DFT results

CsScH2P2O8 in P21/c, No. 14, +1.5% uniaxial strain along [100] | PBEsol (remark: doubtful) | CBM effective mass: 8.62 m_0
C4H10N2S4 in P21/c, No. 14, +1.5% shear strain between [010] and [001] | rVV10 | CBM effective mass: 1.41 m_0
SrZrF6 in R-3, No. 148 | r2SCAN (remark: doubtful) | CBM effective mass: 3.37 m_0
ordered MoS0.25Se0.75Te in Cm, No. 8, +2.4% shear strain between [010] and [100] | revTPSS | CBM effective mass: 0.62 m_0
Ca4Sb2S in I4/mmm | HSE06 | CBM effective mass: 0.31 m_0
Mg2Cu3SbO6 in R-3c, No. 167 | PBEsol | CBM effective mass: 0.69 m_0
ordered Mg0.25Zn0.75Te in P-43m, No. 215 | r2SCAN | CBM effective mass: 0.13 m_0
Hg3Zn4Te7 in Cm, No. 8 | r2SCAN | CBM effective mass: 0.06 m_0
BaAl2ZrO6 in R-3, No. 148 | LDA+U | CBM effective mass: 0.59 m_0
ordered Sn0.5Ge0.5S0.5Se0.5 in Pm, No. 6 | GLLB-SC | CBM effective mass: 0.31 m_0
Mg2CdI6 in C2/m, No. 12 | rMS-RPBEl | CBM effective mass: 1.00 m_0
C6Al2Cl10N2S4 in P-1, No. 2, +2% uniaxial strain along [001], other dimensions held | r2SCAN+D3(BJ) (remark: doubtful) | CBM effective mass: 2.33 m_0
Al4ZrGeO10 in Amm2, No. 38 | HSE06 | CBM effective mass: 0.52 m_0
InScZnO4 in R3m, No. 160, -2% biaxial strain in the (0001) plane | revTPSS | CBM effective mass: 0.26 m_0
BaRhO6Cl in P312, No. 149 | PBEsol (remark: doubtful: two programs disagree under PBEsol) | CBM effective mass: 2.16 m_0
C7H5NTe5 in P-1, No. 2 | HSE06+D3(BJ) (remark: doubtful: the cells may differ in a second way, such as a distortion that only some of them made, so their differences needn't come from the stated change) | CBM effective mass: 1.14 m_0
TiSn2Pt2S10 in P3m1, No. 156 | r2SCAN+rVV10 (remark: doubtful: the gap is so narrow that the bands may be inverted) | CBM effective mass: 1.07 m_0
Cs2KInH4 in Cm | PBEsol | CBM effective mass: 0.62 m_0
InS in Pnnm, No. 58, +0.5% uniaxial strain along [001] | GLLB-SC | CBM effective mass: 0.52 m_0 [experimental value: unstrained InS (orthorhombic, Pnnm): electron mass = 0.4 m_e]
RbMgCuTe2 in I-4m2, No. 119, +3% uniaxial strain along [110], other dimensions held | OFR2 | CBM effective mass: 0.19 m_0
Au2CdSiSe3Te in Cm | HSE03 | CBM effective mass: 0.12 m_0
CsBrCl2 in P63/mmc, No. 194, +2% biaxial strain in the (0001) plane | r2SCAN | CBM effective mass: 2.38 m_0
K4Cd4As2BiSb in I4mm | OFR2 (remark: doubtful: the gap is so narrow that the bands may be inverted) | CBM effective mass: 0.05 m_0
C4H5N3O2 in P1, No. 1, at 6 GPa | MN12-SX (remark: doubtful) | CBM effective mass: 2.05 m_0
C16H30Si2 in P-1, No. 2, at 0.5 GPa | sX-LDA (remark: doubtful) | CBM effective mass: 4.44 m_0
In4GaAlSb6 in Cm, No. 8 | r2SCAN (remark: doubtful: the gap is so narrow that the bands may be inverted) | CBM effective mass: 0.02 m_0
alpha-NiMoO4, +2.4% biaxial strain in the (001) plane | HISS | CBM effective mass: 3.55 m_0
CuPS3 in P42/mnm, No. 136, at 2 GPa | LDA (remark: doubtful: the result may have an error that comes from the set-up or the analysis) | CBM effective mass: 6.15 m_0
Pb3HfTiMnO9 in P3m1, No. 156 | mBJ | CBM effective mass: 1.20 m_0
GeAt2 in P63mc, No. 186 | EV93 | CBM effective mass: 0.21 m_0
Ag2SiSe3 in Cmc21, No. 36 | HSE06 | CBM effective mass: 0.16 m_0
C8H6Te2 in P21/c, No. 14 | HSE06+D3(BJ) (remark: doubtful) | CBM effective mass: 1.74 m_0